With SOGGA, we obtain for BeAg2GeS4 (I-4) an onset energy of strong light absorption (abs. coeff. 10/μm) of 2.179 eV, a reflectance at 589 nm of 32.28 %, an index of refraction at 589 nm of 3.608, an optical extinction coefficient at a wavelength of 589 nm of 0.275, an index of refraction at 193 nm of 2.303 and an optical extinction coefficient at a wavelength of 193 nm of 1.810.